Computed values

| compound | symmetry | method | valence-band hole effective mass within the ab plane [m₀] |
|---|---|---|---|
| tetragonal ZnKRbF$_4$ | I4mm, no. 107 | r²SCAN | 0.98 |